ωB97X-D3(BJ) gives gaseous CrO2(OH)⁺ (singlet, cation of: hydroxodioxochromium) a shortest central atom–ligand distance d(Cr–O) of 1.517 angstrom, a maximum centre-to-ligand Cr–O distance of 1.687 angstrom, a smallest O–Cr–O bond angle of 110 deg and a widest O–Cr–O angle of 115 deg.
ωB97X-D3(BJ) predicts that gaseous CrO2I2⁺ (doublet, rearranged, cation of: diiododioxochromium) has a minimum Cr-O distance of 1.540 angstrom and a minimum Cr-I distance of 2.657 angstrom.
ωB97X-D3(BJ) predicts that gaseous CrO(OH)⁻ (quintet, anion of: hydroxooxochromium) has a shortest central atom–ligand distance d(Cr–O) of 1.659 angstrom, a maximum centre-to-ligand Cr–O distance of 1.905 angstrom and a ∠O–Cr–O of 137 deg.
ωB97X-D3(BJ) gives gaseous CrO2(OH)2⁺ (doublet, cation of: dihydroxodioxochromium) a shortest central atom–ligand distance d(Cr–O) of 1.518 angstrom, a maximum centre-to-ligand Cr–O distance of 1.686 angstrom, a smallest O–Cr–O bond angle of 100 deg and a widest O–Cr–O angle of 113 deg.
ωB97X-D3(BJ) gives gaseous CrO2(OH)2 (name: dihydroxodioxochromium) a shortest central atom–ligand distance d(Cr–O) of 1.540 angstrom, a maximum centre-to-ligand Cr–O distance of 1.748 angstrom, a smallest O–Cr–O bond angle of 108 deg and a widest O–Cr–O angle of 111 deg.
ωB97X-D3(BJ) gives gaseous CrO2H(OiPr)⁻ (doublet, anion of: hydrido(isopropoxo)dioxochromium) a shortest central atom–ligand distance d(Cr–O) of 1.590 angstrom, a maximum centre-to-ligand Cr–O distance of 1.839 angstrom, a distance from central Cr to ligand H of 1.587 angstrom, a smallest ∠(H–Cr–O) of 99 deg, a largest H–Cr–O bond angle of 103 deg and a smallest O–Cr–O bond angle of 112 deg.